DFT results

Within TASK on r²SCAN geometries, Tl-doped 3C-SiC (F-43m, 7.6×10²⁰ cm⁻³, 1.56% of Si sites substituted) (periodic array of neutral dopants, at the undoped r2SCAN lattice, no spin-orbit coupling) (remark: not checked against measurements; its carriers are neither clearly free nor bound) is found to have a magnetic moment per dopant of 0.97 μB, a magnetic moment on Tl of 0.07 μB and a magnetic moment on Tl's neighbors of 0.28 μB. A Zn atom (with a share of the trapped electrons; neighbours O at 1.94, 2.00 and 2.09 Å; nearest metal Ga at 2.40 Å; 4.02 Å from the defect) at interstitial H (charge -1; as a hydroxyl; nearest metals Zn at 2.2 Å, Zn at 2.4 Å, Zn at 2.5 Å, Zn at 2.6 Å and Zn at 2.7 Å) in amorphous gallium zinc oxide with an atomic Ga:Zn ratio of 1:2 was studied in LAK on r²SCAN geometries (remark: such values missed their lab check; a learned potential made the glass; metals trap two of the electrons, and in HSE06 such forms are almost never as stable as charge +1; includes a lasting rearrangement of the glass), where its quadrupole coupling C_Q of ⁶⁷Zn equals -19.8 MHz and its field-gradient asymmetry η equals 0.27. Within transition-state theory on RPBE//r²SCAN+rVV10, the reaction Cl* + H* → HCl(g) (recombinative desorption) at two top atoms that face each other across a trough (Si-Cl and Si-H) on Si(110) surface with all other surface sites capped by H (1.25 nm² cell) (remark: r2SCAN+rVV10 missed its lab check on barriers) is found to have a log10 of the rate constant of crossing the barrier in s⁻¹ (400 °C) of -5.6, a log10 of the rate constant of crossing the barrier in s⁻¹ (600 °C) of -1.1, a log10 of the rate constant of crossing the barrier in s⁻¹ (800 °C) of 1.8 and a log10 of the rate constant of crossing the barrier in s⁻¹ (1000 °C) of 3.7. Within HISS, Al replacing Ga near the interface between pseudomorphic Al$_{0.25}$Ga$_{0.75}$N and the GaN(0001) substrate (3.6 Å into the GaN from interface 1, the Ga face, (0001), of GaN against Al0.25Ga0.75N, at a site bonded to 4 N, Fermi level at the VBM of GaN, against fcc Al and α-Ga) (remark: one site in one model; a hybrid's energy for a metal is a doubtful reference; not checked against measurements) is found to have a formation energy (charge 0) of -1.94 eV.